Formula & Space group & Theory & Bulk modulus B [GPa] \\
\hline
Cr2Te4Zn & Fd-3m & r2SCAN & 57 \\
MnMo2O7 & C2/c & r2SCAN & 22 \\
MgMoN6W2 & R3m & PBEsol & 318 \\
Ge2MgO7Sr2 melilite & - & r2SCAN & 84 \\